Simulation summary

Calculations on CO2 on am-SiO2 with a surface Si-CH3 concentration of 4.1×10¹⁴ cm⁻² (coverage 0.69 per nm², reacted: C2H3O2 (with CH3 from the surface, on Si)) with r²SCAN+rVV10 (remark: not checked against measurements; one small patch, and a learned potential made the glass; other products may be lower) yield a reaction energy for chemisorption from the gas, with reaction at the surface (negative = exothermic) of -0.82 eV.